GFN1-xTB (tight binding) predicts that AlPt₇ (space group Fm3̄m) has an atomic volume of 16.3 Å³/atom.

MACE-MPA-0 (machine-learned potential) gives Ca₂CuIrN₂ (space group Pmmm) (remark: without LO-TO splitting) a maximum zone-center phonon frequency (no LO-TO splitting) of 672 cm-1.

DFT-LDA predicts that AgAl₄Cu (space group P4/mmm) (cell parameters taken from AgCuGa₄) has an average DOS within approximately ±0.2 eV of the Fermi level of 0.249 states/eV per atom.

MS0 gives Sr5Ca3Ru2N8 (space group P1) (remark: doubtful: it includes the strain energy of another functional's geometry) a mixing energy relative to Ca₄RuN₄ and Sr₄RuN₄ in the P1̄ structure of 4.616 meV/atom.